{"compound": "decomposition of NH3* into NH2* and H* over Ru(0001) with MeCp preadsorbed at 1.9 × 10¹⁴ cm⁻²", "system": "1.59 nm² cell", "method": "harmonic transition-state theory on optB88-vdW//rev-vdW-DF2", "remark": "the same calculation in rev-vdW-DF2 missed its lab check on clean surfaces' barriers", "log10 k_fwd (s⁻¹) at 200 °C": 3.4, "log10 k_fwd (s⁻¹) at 300 °C": 5.1, "log10 k_fwd (s⁻¹) at 400 °C": 6.2, "log10 of the reverse rate constant in s⁻¹ at 300 °C, per site at unit coverages": 2.2}
{"compound": "dissociation of adsorbed Rh(hfac)(CO)2 into adsorbed Rh(hfac)(CO) and adsorbed CO on Rh(111) carrying 7.6 preadsorbed H atoms per nm²", "system": "1.57 nm² cell, hfac: hexafluoroacetylacetonate", "method": "harmonic transition-state theory on rev-vdW-DF2", "remark": "this method missed its lab check on clean surfaces' barriers; the barrier may be too high, as the path starts above the reactants' lowest state; may be too fast, as any rise to the separated fragments isn't counted", "log10 k_fwd (s⁻¹) at 200 °C": 9.7, "log10 k_fwd (s⁻¹) at 300 °C": 10.2, "log10 k_fwd (s⁻¹) at 400 °C": 10.5, "log10 of the reactive sticking coefficient at 300 °C, neglecting site blocking by the layer": 0.0}
{"compound": "surface step Ir(acac)3* → Ir(CH3C(O)CC(CH3)O)(acac)2* + H* on a slab of Ir(111) carrying 3.1 preadsorbed C2H5 per nm²", "system": "1.61 nm² cell, acac: acetylacetonate", "method": "harmonic transition-state theory on rev-vdW-DF2", "remark": "this method missed its lab check on clean surfaces' barriers; the barrier may be too high, as the path starts above the reactants' lowest state; may be too fast, as any rise to the separated fragments isn't counted", "log10 k_fwd (s⁻¹) at 200 °C": 6.1, "log10 k_fwd (s⁻¹) at 300 °C": 7.2, "log10 k_fwd (s⁻¹) at 400 °C": 8.0}